Simulation summary

formula & space group & case & functional & atomic volume [Å³/atom] \\
\hline
tetragonal intermetallic V2Cr3 & I4/mmm & +1% biaxial strain in the (110) plane & MS0 & 12 \\